Calculated properties

an O vacancy with added F near the interface of SiO2 on the polar faces of GaN, 0.7 Å into the amorphous SiO2 from interface 1, the Ga face, (0001), of GaN against SiO2; DFT-r2SCAN (remark: one site in one model; the same calculation in HSE06 missed its lab check); +1/0 trap level above the GaN valence band edge 2.21 eV
GaN, germanium–lithium complex (Ge_Ga–Li_Ga), charge -1, Cs symmetry, local vibrational mode: the 3rd highest of 8, in a phonon gap; DFT-r2SCAN (remark: its lab check passed, but had no case like this); ν_harm 519 1/cm
bond scission of adsorbed MoO2I2 that gives MoO2I* and I* on molybdenum (110); rev-vdW-DF2 (remark: this method missed its lab check; it probably has a faster way to split); ETS − EIS, with the adsorbed reactant as initial state 0.35 eV; apparent activation energy relative to the gas-phase reactant -5.93 eV
non-crystalline InGaZnO4 formed by cooling at 3 kelvin per picosecond, O atom (bonded to 1 In, 1 Ga and 1 Zn at 1.89 to 2.16 Å), non-defective cell, melt-quench realization 8; r2SCAN with semicore states (remark: such values missed their lab check; a learned potential made the glass; the sign means little, as η is near 1); nuclear quadrupole coupling constant C_Q of ¹⁷O 4.08 MHz
amorphous HfO2 film surface with an areal OH density of 6.7/nm², reaction O-H* + MoCl5 → O-MoCl4* + HCl at a full inhibitor layer of butanethiol (bound by BuSH + OH* → C4H9S* + H2O; 3.3 per nm²), less one molecule per cell,, lateral cell area 1.19 nm², under 10 Pa of gas; transition-state theory on HSE06-D3(BJ)//r2SCAN+rVV10 (remark: not checked against measurements; one patch of a glass that a learned potential made; with estimated vibrations); decadic logarithm of the reaction probability per incident molecule at 400 °C 0.0
gas-phase reaction BH2(OtBu) → BH2(OH) + Me2C=CH2; transition-state theory on CCSD(T)//PBE0-D3(BJ) (remark: not checked against measurements); log10 of the first-order rate coefficient at the high-pressure limit, in s⁻¹, at 200 °C -12.7; log10 of the first-order rate coefficient at the high-pressure limit, in s⁻¹, at 300 °C -8.0; log10 of the first-order rate coefficient at the high-pressure limit, in s⁻¹, at 400 °C -4.7
α-quartz SiO2, boron–copper complex (B_Si–Cu_i), charge +1, spin 1/2, about C1 symmetry, nucleus: O with 1 B at 1.54 Å, 1 Si at 1.66 Å and 1 Cu at 2.00 Å, 2.0 Å from the atom with the most spin; DD-PBE0 on HSE06 geometries; isotropic ¹⁷O hyperfine constant A_iso -47.7 MHz; ¹⁷O axial hyperfine parameter b with A∥ = a + 2b -9.21 MHz; oxygen-17 quadrupole coupling constant (QCC) 6.45 MHz; spin density integrated over the atom's Voronoi cell 0.046 electrons
baddeleyite (ZrO2), substitutional selenium on the oxygen site, ground-state structure at each charge state q; DFT-r2SCAN (remark: not checked against measurements); charge-state transition level (+2/0) referenced to the VBM 1.57 eV; pressure dependence of the (+2/0) level above EV, d(ET − EV)/dP -27 meV/GPa; shift per unit pressure of the (+2/0) trap depth measured from the conduction band edge, EC − ET 28 meV/GPa